| Formula | Symmetry | Case | Theory | Remark | Energy relative to zinc blende [meV/atom] |
|---|---|---|---|---|---|
| rock-salt aluminium arsenide | - | - | LDA | doubtful: it includes the strain energy of another functional's geometry | 209.4 |
| wurtzite boron monophosphide | P6₃mc, #186 | - | LDA | - | 11.96 |
| moissanite-6H (carborundum) | - | P63mc starting geometry | PBE | - | 0.51 |
| wurtzite gallium monophosphide | - | - | LDA | doubtful: it includes the strain energy of another functional's geometry | 9.32 |
| wurtzite cadmium monosulfide | - | - | PET-OMAD-S+D3(BJ) (machine-learned potential) | - | -0.49 |
| wurtzite aluminium antimonide | P6₃mc, #186 | - | r2SCAN | - | 7.43 |
| NiAs-type magnesium selenide | - | - | PET-OMat-S (machine-learned potential) | - | 27.08 |